Computed values

Task: estimate the DFT-HSE06 result for AlTi4Ge2AsO16 (space group Cmmm, #65).
Answer: theoretical VBM–CBM gap 2.9 eV